At the rev-vdW-DF2//r2SCAN+rVV10 level, the reaction O-Mn(EtCp)* + H2O → O-Mn(OH)* + EtCpH (co-reactant's ligand exchange; following O-H* + Mn(EtCp)2 → O-Mn(EtCp)* + EtCpH; the grafted Mn is bonded to one O and one OH of the surface) on α-cristobalite SiO2(101) with 4.9 single silanols per nm² (1.63 nm² cell) (remark: r2SCAN+rVV10 missed its lab check on barriers) shows an activation energy from the adsorbed state of 0.59 eV, a transition-state energy relative to the separated reactants of -0.05 eV, a reverse barrier from the adsorbed products of 0.57 eV and an overall kinetic barrier for reaction and desorption (largest cumulative climb between any state and a later one) of 0.70 eV.